First-principles data

Task: estimate the GGA-PBEsol result for Fe2ZrSi2 (space group No. 139).
Answer: bulk modulus K 198 GPa

Task: estimate the r²SCAN result for Mn4CaC4 (space group No. 87).
Answer: bulk modulus K 147 GPa

Task: estimate the r2SCAN+rVV10 result for MoMgTeO6 (space group No. 18).
Answer: bulk modulus K 68 GPa

Q: What does r2SCAN+U give for AlGaInFeO6 (space group No. 156)?
A: The bulk modulus K is 204 GPa.

Task: estimate the r2SCAN+U+rVV10 result for Co2B6O12F3N (space group No. 146).
Answer: bulk modulus K 67 GPa

Task: estimate the r²SCAN result for Ti3Co20B6 (space group Fm-3m).
Answer: bulk modulus K 239 GPa

Task: estimate the r²SCAN result for Zr3NS4O17F5 (space group No. 1).
Answer: bulk modulus K 24 GPa

Q: What does r2SCAN+rVV10 give for Th3La2 (space group No. 166)?
A: The bulk modulus K is 40 GPa.

Q: What does r²SCAN give for AlPt2Mn2Si (space group No. 11)?
A: The bulk modulus K is 125 GPa.

Q: What does r²SCAN give for VMoO5 (space group P4/n)?
A: The bulk modulus K is 27 GPa.

Q: What does r²SCAN give for SnK2Te5 (space group No. 140)?
A: The bulk modulus K is 18 GPa.

Q: What does r²SCAN give for GaMg2CuS4 (space group No. 82)?
A: The bulk modulus K is 71 GPa.

Q: What does r²SCAN give for Mn6VZr4Si (space group No. 164)?
A: The bulk modulus K is 91 GPa.

Task: estimate the r²SCAN result for Ta3BC2 (space group No. 47).
Answer: bulk modulus K 318 GPa

Task: estimate the GGA-PBEsol result for CdFe3Ba2As4 (space group No. 129).
Answer: bulk modulus K 76 GPa

Q: What does r2SCAN+U give for Fe2BiSbO6 (space group No. 36)?
A: The bulk modulus K is 68 GPa.